Computed values

pristine Ir(111) slab, band of the Mo-O stretch of O bonded to Mo (one mode per cell) at the reacting site after the step MoO2Cl* → MoO2* + Cl* (earlier: MoO2Cl2 dissociates at its bond to Cl), 1.0 nm² cell | r2SCAN+rVV10 (remark: the product may have lower forms) | ⟨d⟩ of the stretching bonds: 1.695 Å | k∥ (Cartesian, interatomic, along the bond): 45.5 eV/Å²
bixbyite indium(III) oxide (space group Ia3̄, #206), calcium at the indium position (Ca(In)), C2-symmetric In site, charge +1 | DFT-HSE06 | on-site force constant of Ca along the softest direction: 10.4 eV/Å² | on-site force constant of Ca along the intermediate principal axis: 14.5 eV/Å² | on-site IFC of Ca (stiffest axis): 16.8 eV/Å²
pristine (111) facet of Ag, ordered monolayer of the phosphonic acid C12H27O3P (R-PO(OH)2 → RPO3H* + ½ H2, R = dodecyl) | rev-vdW-DF2 (remark: not checked against measurements; a small difference, which magnifies errors) | ΔE per added molecule (3.47 → 3.97 molecules/nm², ΔE < 0 favorable): -2.5 eV | ΔE per added molecule (3.97 → 4.63 molecules/nm², ΔE < 0 favorable): -1.4 eV
amorphous Ga-Zn oxide (Ga:Zn = 2:1), Ga atom (with a share of the trapped electrons; neighbours O at 1.88, 1.89, 2.17 and 2.28 Å; nearest metal Zn at 2.30 Å; 2.79 Å from the defect) at an O vacancy holding one H (charge -1; as H on metal; the missing O was bonded to 3 Ga; nearest metals Ga at 1.5 Å, Ga at 2.0 Å, Zn at 2.7 Å, Ga at 2.8 Å and Zn at 3.4 Å) | LAK ΔSCF on r2SCAN geometries (remark: not checked against measurements; a learned potential made the glass; metals trap two of the electrons; without the cell's charged background, about 0.2 eV higher per unit of positive charge) | core-electron binding energy shift ΔCEBE of Ga 2p from the Ga mean in the defect-free film: -0.98 eV
hydroxylated m-ZrO₂(1̄11) slab with 4.5 bridge-bonded OH per nm² of surface, surface O atom (bonded to H and Zr; accepting an H bond from O; 0.8 Å above the adsorbate-free surface's top heavy atom) beside intact adsorbed BuOH, coverage 0.75 per nm² | r2SCAN ΔSCF on r2SCAN+rVV10 geometries (remark: its lab check passed, but had no case like this; a bond of the surface opens) | O 1s core-level binding energy (CLBE, from the surface's pre-adsorption vacuum level, aligned to one measured peak): 535.87 eV | EB(O 1s) − EB(substrate O 1s): 1.21 eV | initial-state O 1s chemical shift referenced to the substrate signal: -0.03 eV | final-state contribution to the O 1s core-level shift relative to the substrate peak: 1.24 eV
amorphous InGaZnO₄, Zn atom (bonded to 4 O; 2.47 Å from the defect) at interstitial H (charge -1; as H on metal; nearest metals Zn at 1.6 Å, In at 1.9 Å, Zn at 2.5 Å, Ga at 3.5 Å and Ga at 3.5 Å) | DFT-r2SCAN (remark: not checked against measurements; a learned potential made the glass; usually not the lowest form at this charge; without the cell's charged background, about 0.2 eV higher per unit of positive charge; with the core hole its sign may differ) | initial-state contribution to the Zn 1s binding energy shift from the average over Zn atoms in the defect-free film: 0.07 eV | Zn 1s BE shift (initial state only, same atom, defective minus pristine): -0.38 eV
amorphous In-Zn-O with In:Zn = 1:5, Zn atom (bonded to 4 O at 1.97 to 2.00 Å), defect-free, quenched sample 6 | HSE06 on r2SCAN geometries (remark: such values missed their lab check; a learned potential made the glass) | nuclear quadrupole coupling constant C_Q of ⁶⁷Zn: 8.5 MHz
Zn on Hf's site near the interface of amorphous HfO2 on amorphous In3GaZn2O8, 0.9 Å into the amorphous HfO2 from interface 2, at a site bonded to 8 O | DFT-HSE06 (remark: one site in one model; a metastable level; includes a wider rearrangement of the stack; involves a charge at which the stack's own anions bond to each other; not converged with the cell's size; this method missed its lab check) | thermodynamic transition level ε(+2/+1) relative to the valence band maximum of amorphous In₃GaZn₂O₈: 1.05 eV | Ec − E(+2/+1), amorphous In₃GaZn₂O₈: 1.21 eV | thermodynamic transition level ε(+2/+1) relative to the valence band maximum of amorphous HfO₂: 1.01 eV | Ec − E(+2/+1), amorphous HfO₂: 4.55 eV
4H-SiC (space group P63mc), F on C's site next to Sc on Si's site, 4H polytype, charge +2, C1 symmetry | HSE06 at r2SCAN's lattice | length of the shortest F–Si bond at the defect center: 1.866 Å
InP (space group F-43m), O on P's site at the In core of the Lomer edge dislocation, Burgers vector 1/2⟨110⟩, line along ⟨110⟩, glide plane (001), core structure: 5/7 ring, one defect per 16.7 Å of line | DFT-r2SCAN (remark: the crystal between the cell's cores is strongly sheared) | shortest bond length of O at the dislocation core in the +1 charge state: 2.18 Å | Löwdin Q(O), core site, charge state +1: -0.72 e | distance r from the core center, most stable site, charge state +1: 4.0 Å | excess Voronoi cell volume in the defect-free core at its preferred segregation site (charge state +1): -5.5 %
Nb_Ru substitutional defect in amorphous Ru₈₀P₂₀, mean over sites | DFT-r2SCAN (remark: not checked against measurements; a learned potential made the glass; sites were chosen for an easy hop of the host's atom) | energy gained on bringing a Ru vacancy from far away to a neighbouring site: 0.23 eV | ΔE‡ for the hop into a neighboring Ru vacancy: 0.48 eV
ZnS (space group P63mc), wurtzite structure, in tension along [2-1-10], other stresses relaxed | HSE06 on r2SCAN geometries (remark: on a coarse k-mesh that may miss the band edges) | bandgap at the r2SCAN peak stress: 2.77 eV
adjacent Fe-on-W and O-on-Se substitution pair in suspended monolayer 2H-WSe₂ | r2SCAN+rVV10 + SOC (remark: such values missed their lab check) | charge-state transition level (-/2-) referenced to the VBM: 1.79 eV | charge-state transition level (-/2-) under the CBM: -0.38 eV | position of the -1/-2 defect transition level relative to E_vac: -3.30 eV
Ga vacancy near the Al₂SiO₅/GaN(0001) interface, 0.8 Å into the GaN from interface 1, the Ga face, (0001), of GaN against Al2SiO5, at a site bonded to 3 N + 1 O | DFT-r2SCAN (remark: one site in one model; the defect moves or rebonds away from this site; includes a wider rearrangement of the stack; not converged with the cell's size; a broken-symmetry spin state; the same calculation in HSE06 missed its lab check) | U_eff (q = +1): -0.23 eV
Cu (space group Fm-3m), ordered alloy with Y on 1 of 16 Cu sites, neutral Cu15Y cell of symmetry Im-3m, in tension along [110], other stresses relaxed | DFT-PBEsol | true tensile stress at 1% strain: 1.06 GPa | true tensile stress at 2.5% strain: 2.19 GPa | true tensile stress at 3.8% strain: 2.75 GPa | true tensile stress at 4.4% strain: 2.95 GPa | true tensile stress at 5% strain: 3.09 GPa | true tensile stress at 6.1% strain: 3.14 GPa
MgZnSe2 (space group P-4m2), Sn on Se's site, an ordered alloy, with the pure elements as reservoirs | rev-vdW-DF2 with HSE06 band edges (remark: not checked against measurements) | formation energy with the Fermi level at midgap: 4.07 eV | thermodynamically stable charge state at EF = E_VBM + Eg/2: 0.00 e